Computed values

With DFT-r2SCAN, we obtain for monoclinic Sc6O5 (space group C2/m, no. 12) a DOS near EF (about ±0.4 eV) of 0.487 states/eV per atom. Calculations on phosphorus at the antimony position (site 3 of 3) in rhombohedral InGa4As2Sb3 (space group R3m, no. 160) (1-in-9 replacement) with DFT (LDA) yield a DOS near EF (about ±0.4 eV) of 0.042 states/eV per atom. Calculations on a neutral aluminum antisite on the indium site in tetragonal In4Ga3AlSe8 (space group P-42m, no. 111) (32-atom host supercell) with DFT-r2SCAN yield a DOS near EF (about ±0.4 eV) of 0.112 states/eV per atom. With HISS, we obtain for cobalt at the rhodium position in cubic IrRh3 (space group Pm-3m, no. 221) (1-in-24 replacement) a DOS near EF (about ±0.4 eV) of 0.690 states/eV per atom, a degree of spin polarisation around EF of 3.15 %, a net spin magnetisation per cell of 0.589 Bohr magnetons and a largest local spin magnetic moment μ_spin of 2.526 Bohr magnetons. With TM, we obtain for NbPdSi (space group Pnma) a DOS near EF (about ±0.4 eV) of 0.563 states/eV per atom. With DFT-r2SCAN, we obtain for a neutral palladium antisite on the lanthanum site (15-fold site) in orthorhombic La3Pd (space group Cmcm, no. 63) (24-atom host supercell) a DOS near EF (about ±0.4 eV) of 1.255 states/eV per atom. With DFT-r2SCAN, we obtain for lead at the platinum position (next to 2 Cu and 10 Pt) in cubic Pt7Cu (space group Fm-3m, no. 225) (3.57% Pb-doped) a DOS near EF (about ±0.4 eV) of 1.038 states/eV per atom. With BEEF-vdW, we obtain for iron at the cobalt position (site 3 of 3) in rhombohedral IrCo7Si8 (space group R3, no. 146) (1-in-14 replacement) a DOS near EF (about ±0.4 eV) of 0.510 states/eV per atom. Calculations on zirconium at the hafnium position in rhombohedral Mg3Hf2 (space group R-3m, no. 166) (1-in-14 replacement) with DFT-r2SCAN yield a DOS near EF (about ±0.4 eV) of 0.588 states/eV per atom. Calculations on a neutral palladium-site vacancy in orthorhombic Ba2PdSn3 (space group Fmmm, no. 69) (24-atom host supercell) with DFT-PBEsol yield a DOS near EF (about ±0.4 eV) of 0.585 states/eV per atom. Calculations on La2Rh3Hg (space group R-3m) with optB88-vdW yield a DOS near EF (about ±0.4 eV) of 0.647 states/eV per atom. Calculations on a neutral Y vacancy in AuCu3-type YTl3 (space group Pm-3m) (32-atom cell) with WC yield a DOS near EF (about ±0.4 eV) of 0.553 states/eV per atom. Calculations on monoclinic HfRh6Al5 (space group C2/m, no. 12) with optB86b-vdW yield a DOS near EF (about ±0.4 eV) of 0.409 states/eV per atom. With DFT-HSE06, we obtain for lithium at the palladium position in tetragonal Ti2IrPdCu2Al2 (space group P-4m2, no. 115) (1-in-4 replacement) a DOS near EF (about ±0.4 eV) of 0.392 states/eV per atom. With DFT-HSE06, we obtain for a neutral magnesium-site vacancy (next to 10 Mg and 2 Sn) in hexagonal Mg14YSn (space group P-6m2, no. 187) (32-atom host supercell) a DOS near EF (about ±0.4 eV) of 0.440 states/eV per atom. With PBEsol+U, we obtain for Gd substituting for La (site 1 of 2) in CaLa5S8 (space group I-4) (1 in 10) a DOS near EF (about ±0.4 eV) of 0.499 states/eV per atom, a degree of spin polarisation around EF of 4.45 %, a net spin magnetisation per cell of 7.501 Bohr magnetons and a largest local spin magnetic moment μ_spin of 6.934 Bohr magnetons. Calculations on rhombohedral TaNiSi (space group R-3m, no. 166) with DFT-HSE06 yield a DOS near EF (about ±0.4 eV) of 0.377 states/eV per atom. With r2SCAN+rVV10, we obtain for a neutral chromium antisite on the tungsten site (site 2 of 3) in trigonal W3CrCN3 (space group P3m1, no. 156) (32-atom host supercell) a DOS near EF (about ±0.4 eV) of 0.525 states/eV per atom. Calculations on a neutral native oxygen interstitial in rhombohedral In6ReO12 (space group R-3, no. 148) (38-atom host supercell) with DFT-PBEsol yield a DOS near EF (about ±0.4 eV) of 0.002 states/eV per atom, a net spin magnetisation per cell of 0.000 Bohr magnetons and a largest local spin magnetic moment μ_spin of 0.000 Bohr magnetons. With DFT-HSE06, we obtain for triclinic Au4In4Sn3Sb (space group P1, no. 1) a DOS near EF (about ±0.4 eV) of 0.340 states/eV per atom. With HSE06+D3(BJ), we obtain for a neutral selenium-site vacancy (site 6 of 8) in trigonal Ta2Sn3S2Se8 (space group P3m1, no. 156) (45-atom host supercell) a DOS near EF (about ±0.4 eV) of 0.261 states/eV per atom. With HISS, we obtain for copper at the cobalt position in L21 MnCo2Al (1-in-16 replacement) a DOS near EF (about ±0.4 eV) of 0.355 states/eV per atom, a degree of spin polarisation around EF of -35.04 %, a net spin magnetisation per cell of 46.5 Bohr magnetons and a largest local spin magnetic moment μ_spin of 3.714 Bohr magnetons. Calculations on a neutral silver-site vacancy (next to 9 Ag and 3 In) in trigonal Au3Ag5In4 (space group P3m1, no. 156) (48-atom host supercell) with DFT-r2SCAN yield a DOS near EF (about ±0.4 eV) of 0.286 states/eV per atom. With DFT-PBEsol, we obtain for a neutral palladium-site vacancy in monoclinic BaPtPd2 (space group C2/m, no. 12) (36-atom host supercell) a DOS near EF (about ±0.4 eV) of 0.668 states/eV per atom.